{"formula": "Fe2Nb2Ta3", "sg": "I4/mmm", "xc": "r²SCAN", "absolute value of the spin moment μ_S at the Fe site (SOC included) [μB]": 1.76}
{"formula": "WVZr", "sg": "Imma", "xc": "r²SCAN", "average QTAIM charge of Zr [e]": 1.31, "average QTAIM charge of V [e]": 0.17, "average QTAIM charge of W [e]": -1.48}